Crystal, Space group, Case, Functional, Remark, Substitution energy [eV]
Sb4Te3, C2/m, "arsenic atom occupying an antimony lattice site (site 4 of 4), 1 in 24", rev-vdW-DF2, doubtful: it includes the strain energy of another functional's geometry, 0.37
CaAg2S2, P-3m1, "mercury atom occupying a silver lattice site, 1 in 18", MACE-MPA-0 (machine-learned potential), -, 0.70
Ca2AgAl7, P-4m2, "Cd substituting for Ag, 1 in 4", LDA, doubtful: it includes the strain energy of another functional's geometry, 0.27
α-MgAgSb, -, "germanium atom occupying an antimony lattice site, 1 in 8", LDA, doubtful: it includes the strain energy of another functional's geometry, 0.52
corundum-type In2O3, -, "phosphorus atom occupying an indium lattice site, 1 in 16", r2SCAN, -, 2.29
ZrS3, P2_1/m, "tellurium atom occupying a zirconium lattice site, 1 in 8", PET-OMat-S (machine-learned potential), doubtful: it includes the strain energy of another functional's geometry, 5.87
In2BiO5, C2/c, "nitrogen atom occupying an oxygen lattice site (next to 2 Bi and 2 In), 1 in 20", MACE-MPA-0 (machine-learned potential), -, 3.99
MoPd9Ag2, P4/mmm, "Cd substituting for Ag, 1 in 4", PET-OMAD-S (machine-learned potential), -, -1.01
Sc2H2ClBr3, P3m1, "S substituting for Br (site 3 of 3), 1 in 12", optB88-vdW, doubtful: it includes the strain energy of another functional's geometry, 2.15
zinc-blende BeSe, F-43m, "chromium atom occupying a beryllium lattice site, 1 in 27", r2SCAN, -, 1.90
CaAgRhH6, F-43m, "In substituting for Ca, 1 in 8", HSE06, doubtful: it includes the strain energy of another functional's geometry, 4.73
2H-WTe2, -, "sodium atom occupying a tungsten lattice site, 1 in 8", r2SCAN+rVV10, -, 1.72
GdNiO3, Pnma, "sulfur atom occupying an oxygen lattice site (4-fold site), 1 in 24", r2SCAN, -, 3.63
La2IrAu3Al4, C222, "gallium atom occupying a gold lattice site (4-fold site), 1 in 9", PET-OMat-S (machine-learned potential), -, 0.36
beta-W, -, "lutetium on a lattice site (12-fold site), 1 in 32", PBEsol, doubtful, 2.50
Ti5V2C3, R-3m, "boron atom occupying a carbon lattice site (site 1 of 2), 1 in 12", r2SCAN, "doubtful: the cells may differ in a second way, such as a distortion that only some of them made, so their differences needn't come from the stated change", 1.41
TaSnPtS6, P1, "vanadium atom occupying a tantalum lattice site, 1 in 4", SOGGA, doubtful: it includes the strain energy of another functional's geometry, -0.27
B20 RuGe, -, "osmium atom occupying a ruthenium lattice site, 1 in 16", r2SCAN, -, 0.70
Y3Cu8Ga, Cm, "scandium atom occupying an yttrium lattice site (next to 12 Cu, 1 Ga and 3 Y), 1 in 9", BEEF-vdW, doubtful: it includes the strain energy of another functional's geometry, 0.07
SrAgIn, P31m, "Pd substituting for Ag (next to 3 In and 6 Sr), 1 in 9", HSE06, -, -1.01
ZrAuAl2, P4/mmm, "Hg substituting for Al, 1 in 16", r2SCAN+SOC, doubtful, 0.89
MgHf2C, R-3m, "N substituting for C, 1 in 13", rev-vdW-DF2, doubtful: it includes the strain energy of another functional's geometry, -1.85
Ba3ScNb2O9, P-3m1, "calcium atom occupying a barium lattice site (site 2 of 2), 1 in 6", PET-OMat-S (machine-learned potential), -, 0.53
BaGa4O7, Pmn21, "Pb substituting for Ga (site 2 of 2), 1 in 16", r2SCAN+rVV10, doubtful: it includes the strain energy of another functional's geometry, 3.79
alpha-Cs2CdI4, P21/m, "Au substituting for Cd, 1 in 4", HSE06, doubtful: it includes the strain energy of another functional's geometry, 2.88
TiCoSi4, R-3m, "aluminum atom occupying a silicon lattice site (6-fold site), 1 in 16", HSE06, doubtful: it includes the strain energy of another functional's geometry, 0.12
In6NP4As, R3, "Si substituting for P (site 2 of 2), 1 in 8", r2SCAN, -, 2.02
pyrite-type PtN2, -, "lutetium atom occupying a platinum lattice site, 1 in 8", r2SCAN, -, -2.08
Mn2CoAl, F-43m, "rhodium atom occupying a cobalt lattice site, 1 in 8", TM, doubtful: it includes the strain energy of another functional's geometry, -0.64
Hf8CN4, R-3m, "sulfur atom occupying a nitrogen lattice site (site 2 of 2), 1 in 8", r2SCAN, -, 2.08
Cd2Zn3S5, C2, "indium atom occupying a zinc lattice site (site 2 of 2), 1 in 9", PBEsol, -, 1.56
AlN, F-43m, "antimony atom occupying an aluminum lattice site, 1 in 27", MACE-MPA-0 (machine-learned potential), -, 5.42